Calculated properties

According to r2SCAN, the (100) surface plane of cation-ordered rock-salt lithium orthoniobate (top layer Li₃O₃, then NbO, from the bulk band edges) has a VBM depth below vacuum of 6.58 eV.
Experiment gives InP (F-43m) an ionisation energy of 5.85 eV. According to HSE06, the (213̄0) surface plane of wurtzite indium phosphide (top layer InP, then InP, from the bulk band edges) has a VBM depth below vacuum of 5.51 eV.
At the HSE06 level, the (102) surface of YZnAsO (P4/nmm) (ending in ZnO over As, from the bulk band edges) shows a VBM depth below vacuum of 4.36 eV.
According to r2SCAN, the (110) surface plane of AlCuSSe (I2₁2₁2₁) (top layer CuAlS₂, then CuAlSe₂, from the bulk band edges) has a VBM depth below vacuum of 5.47 eV.
According to r2SCAN+U, the (001) surface plane of Ca₂CrO₆Sb (P2₁/c) (top layer Ca₂O₂, then 2 O, from the bulk band edges) has a VBM depth below vacuum of 3.75 eV.
At the r2SCAN level, the (110) surface plane of Ba₈HfO₂₄Ti₇ (I4mm) (top layer half a plane of O, then Ba₄HfTi₃O₄, from the bulk band edges) shows a VBM depth below vacuum of 6.27 eV.
At the r2SCAN+rVV10 level, the (100) surface plane of CuAu-ordered AlAs₂In (top layer InAs, then AlAs, from the bulk band edges) shows a VBM depth below vacuum of 5.23 eV.
According to r2SCAN, the (010) surface plane of barium orthogermanate (Ba₂GeO₄) (P2₁/c) (top layer half a plane of Ba₂O₂, then Ba, 2 O, GeO, GeO, 2 O, Ba and Ba₂O₂, from the bulk band edges) has a VBM depth below vacuum of 4.57 eV.
According to r2SCAN, the (010) surface plane of iridarsenite (iridium diarsenide) (top layer As, then Ir, from the bulk band edges) has a VBM depth below vacuum of 5.60 eV.
At the r2SCAN+U level, the (001) surface plane of Ba₃Mo₂O₇ (I4/mmm) (top layer O, then Ba, from the bulk band edges) shows a VBM depth below vacuum of 1.88 eV.
According to r2SCAN, the (010) surface of La2MoN4 (P21/c) (ending in N over La and LaN2, from the bulk band edges) has a VBM depth below vacuum of 3.57 eV.
At the HSE06 level, the (010) surface plane of Cd₄OS₃ (Pmn2₁) (top layer Cd, then S, from the bulk band edges) shows a VBM depth below vacuum of 6.49 eV.